{"formula": "CoAu3", "sg": "Pm-3m", "case": "on the lattice of CoPt3", "xc": "HSE", "theoretical E_g [eV]": 0.00}
{"formula": "BS", "sg": "P63mc", "xc": "rev-vdW-DF2", "electronic DOS in a window of about ±0.2 eV centered on the Fermi energy [states/eV per atom]": 0.338, "relative total energy (R-3m phase taken as zero) [meV/atom]": 878.6}
{"formula": "monoclinic C6NH6Br3", "sg": "P21/m", "case": "under biaxial strain of -3% in the (001) plane", "xc": "SCAN", "theoretical minimum direct band gap [eV]": 3.733}
{"formula": "trigonal HfSTe7Zr3", "sg": "P3m1", "case": "at 6 gigapascals", "xc": "DFT-LDA", "electronic DOS in a window of about ±0.4 eV centered on the Fermi energy [states/eV per atom]": 0.341}
{"formula": "Cl2NbSe2", "case": "sheet, uniaxially strained in-plane by +2%, normal to a shortest lattice vector", "xc": "DFT-LDA", "ionization energy [eV]": 5.46}
{"formula": "trigonal CoH6K2Mg", "sg": "P-3m1", "case": "at 2.5 gigapascals", "xc": "r²SCAN", "electronic DOS in a window of about ±0.2 eV centered on the Fermi energy [states/eV per atom]": 0.292}
{"formula": "cubic Cu2F4Li", "sg": "Fd-3m", "xc": "SevenNet-l3i5 (machine-learned potential)", "lowest ω_opt(Γ) (< 0 if imaginary) [cm-1]": -131.9}
{"formula": "orthorhombic Ni3Ta", "xc": "DFT-LDA", "electronic DOS in a window of about ±0.2 eV centered on the Fermi energy [states/eV per atom]": 0.595}